Calculated properties

Compound; Space group; Theory; Shear modulus μ [GPa]; Elastic modulus [GPa]
TiTa2Co2CuInSn2; Imm2; r²SCAN; 81; 207
rhombohedral NaLi2Sr8Cu2Si4Cl5; R-3m; r2SCAN+rVV10; 26; 62
orthorhombic Cu3PSe2S2; Pmn21; r²SCAN; 35; 92
tetragonal TiAg2Al5; P4/nmm; r²SCAN; 68; 170